trigonal FeCo₂ (P3̄m1) | GGA-PBEsol | mean Fermi velocity ⟨vF⟩: 3.088 10⁵ m/s | largest local spin magnetic moment μ_spin: 2.361 μB
cubic SnSi₃Ge₄ (P4̄3m) | GGA-PBEsol | atomic volume: 24 Å^3/atom
monoclinic ZrTa₄C₅ (C2/m) | PET-MAD-S 1.6 (machine-learned potential) | K0: 249 GPa
Hf2ZrS3Se3 (P3m1) | SCAN (remark: doubtful: it includes the strain energy of another functional's geometry) | E_form: -1.6 eV/atom
θ-Al₂Cu(101), slab thickness = 9.4 Å | r2SCAN+D3(BJ) | D(E) averaged from about 0.2 eV below to about 0.2 eV above EF: 0.342 states/eV per atom
tetragonal Zn₃InSe₃S (P4/mmm) | LDA | D(E) averaged from about 0.4 eV below to about 0.4 eV above EF: 0.120 states/eV per atom | maximum zone-centre vibrational frequency of the computational cell: 273.7 cm^-1
Pd | GGA-PBEsol | D(E) averaged from about 0.2 eV below to about 0.2 eV above EF: 2.134 states/eV per atom | mean Fermi velocity ⟨vF⟩: 2.932 10⁵ m/s
Co2NiAl (I4/mmm), (100) surface, 7.1 Å film | GGA-PBEsol (remark: doubtful: it includes the strain energy of another functional's geometry) | E_surf: 2.5 J/m²
GaAl3As3Sb (Cm) | MACE-MPA-0+D3(BJ) (machine-learned potential) | E_form: -0.3 eV/atom
orthorhombic CoNiCu(010) (Imm2), slab thickness = 9.0 Å | GGA-PBEsol | net magnetization: 0.8 μB per atom
Nb2TiC3 (Immm), (010) surface, 6.7 Å film | GGA-PBE | vacuum work function: 3.6 eV
tetragonal SrTiO₃ (P4/mbm) | GGA-PBEsol | elastic constant C44: 114.0 GPa | ν_VRH: 0.238 | polycrystalline longitudinal elastic wave velocity vl: 8.142 km/s | polycrystalline transverse sound velocity: 4.771 km/s | Debye temperature from elastic wave velocities: 691.2 K [expt.: SrTiO3 (Pm-3m): Debye temperature 490 K; SrTiO3 (perovskite, Pm-3m): Poisson's ratio 0.226 (298 K, Hill average of single-crystal elastic constants, ultrasonic pulse), transverse speed of sound 4.778 km/s (298 K, Hill average of single-crystal elastic constants, ultrasonic pulse); SrTiO3 (perovskite, cubic, Pm-3m): longitudinal speed of sound 8.029 km/s (298 K, Hill average of single-crystal constants, ultrasonic pulse)]
monoclinic Cu₅Al₃ (C2/m) | SCAN (remark: doubtful: it relaxed to a cell whose proportions differ from the given one's by over 8%) | D(E) averaged from about 0.4 eV below to about 0.4 eV above EF: 0.270 states/eV per atom
tetragonal NaMnAs (P4/nmm) | GGA-PBE | largest local spin magnetic moment μ_spin: 3.428 μB [expt.: ordered moment 4.01 μB (PbFCl type, for Mn, extrapolated to 0 K)]
cubic Pt₄AlGa₇ (P4̄3m) | GGA-PBEsol | maximum zone-centre vibrational frequency of the computational cell: 274.2 cm^-1 | energy relative to the composition-weighted average of PtGa₂ and PtAl₂ in their Fm3̄m forms: -3.363 meV/atom
tetradymite-type Sb₂SeTe₂ (R3̄m), two-dimensional crystal, 1L | rSCAN (remark: doubtful: it includes the strain energy of another functional's geometry) | E_form: -0.2 eV/atom
orthorhombic SnSe (Pnma), two-dimensional crystal, 3 layers thick | rev-vdW-DF2 (remark: doubtful) | energy of cleavage: 0.5 J/m²
rhombohedral CdBe₄S₃Se₂ (R3m) | B3LYP | calculated largest energy gap near the Fermi level: 3.595 eV | calculated occupied-unoccupied gap: 3.595 eV
diamond cubic Si (Fd-3m), (001) surface, 20.5 Å film, hydrogen-capped | LAK (remark: doubtful: it includes the strain energy of another functional's geometry) | γ (relative to bulk and molecular H₂): 0.366 J/m²
orthorhombic KYPt₂P₂ (Pmm2), neutral P vacancy (site 1 of 2), 24-atom supercell, elemental reference states | PET-MAD-S 1.6 (machine-learned potential) | formation energy E_f: 2.0 eV
wurtzite CuCl(112̄0), slab thickness = 7.7 Å | GGA-PBE | calculated bandgap: 1.4 eV [expt.: bulk CuCl (phase not stated): band gap 3.4 eV (4.2 K, direct)]
monoclinic ScCu₃In₂O₆ (C2/m) | MACE-MPA-0 (machine-learned potential) | K0: 120 GPa
GeSi2O6 (C2), neutral Li interstitial, 36-atom cell, from the pure elements | SevenNet-l3i5 (machine-learned potential) | formation energy E_f: -1.0 eV
delafossite CuInO₂(101̄0) (R3̄m), slab thickness = 6.8 Å | revPBE+D3(BJ) (remark: doubtful: it includes the strain energy of another functional's geometry) | E_surf: 1.6 J/m²
α-Bi₂Te₃, two-dimensional crystal, 1L | r2SCAN+D3(BJ) | electron affinity χ: 4.3 eV [expt.: Bi2Te3 (R-3m): electron affinity 5.2 eV]
trigonal Sr₃Zn₆Sb₅As (P31m) | PET-OMAD-S (machine-learned potential) | Hill shear modulus: 16.01 GPa | E_VRH: 43.27 GPa | maximum zone-centre vibrational frequency of the computational cell: 190.5 cm^-1 | energy relative to the composition-weighted average of SrZn₂Sb₂ and SrZn₂As₂ in their P3̄m1 forms: 4.638 meV/atom | ν_VRH: 0.351 | polycrystalline longitudinal elastic wave velocity vl: 3.470 km/s
Cd3Zn2S3Se2 (Cm), Sb substituting for S (next to 1 Cd and 3 Zn), 1 in 9 | GGA-PBE (remark: doubtful: the moment doesn't fit the electron count, so bands are partly filled on this k-mesh) | calculated largest energy gap near the Fermi level: 0.706 eV | calculated occupied-unoccupied gap: 0.000 eV
Pt₄Te₃SSe₄, two-dimensional crystal | PET-MAD-S 1.6 (machine-learned potential) (remark: doubtful: the cell and its end members may not have kept one structure) | alloy formation energy referenced to the corresponding PtSSe and PtTeSe sheets: -3.390 meV/atom
hexagonal BP (P6̄m2) | TASK | calculated largest energy gap near the Fermi level: 1.059 eV | calculated occupied-unoccupied gap: 1.059 eV [expt.: BP (zinc blende, F-43m): band gap 2.0 eV]
triclinic Li₄Ge₂Se₅S (P1) | AM05 (remark: doubtful: it includes the strain energy of another functional's geometry) | energy relative to the composition-weighted average of Li₂GeS₃ and Li₂GeSe₃ in their Cc forms: 10.16 meV/atom
L10 NiFe(110), slab thickness = 8.9 Å | GGA-PBE | mean nearest-neighbour distance: 2.482 angstrom | slab thickness d between the centres of the outermost atoms: 7.083 angstrom | closest atom–atom distance: 2.465 angstrom
FeB-type TiSi (Pnma), Si-site Sn, sublattice concentration 1/16 | GGA-PBE (remark: doubtful: it includes the strain energy of another functional's geometry) | ΔE_sub: 2.2 eV